Computed values

MgZnO2 (space group Pna21) / r2SCAN, an upper bound / E<sub>nonpolar</sub> − E<sub>polar</sub>: 9.2 meV per atom / energy barrier for polarization reversal: 27.7 meV per atom
AgGa2Si2As5 (space group C2) / r2SCAN / modulus of rigidity: 41 GPa / modulus of elasticity in tension: 105 GPa
defect chalcopyrite HgGa<sub>2</sub>Se<sub>4</sub> (space group I-4, #82) / r2SCAN+rVV10 / heat of formation: -0.60 eV atom⁻¹
Tl4SrTe3 (space group I4/mcm), (001) surface / r2SCAN / surface energy: 0.22 J/m^2